Computed values

Within GGA-PBEsol, Ti4NbN4 [I4/m] is found to have an elastic stiffness constant C33 of 468.9 GPa, an elastic stiffness constant C44 of 132.4 GPa, a Hill-averaged Poisson ratio of 0.257, a longitudinal sound speed in the polycrystalline material of 8.844 km s⁻¹, a transverse wave speed cT in a polycrystalline solid of 5.057 km s⁻¹ and a θD from the mean sound velocity of 764.9 K.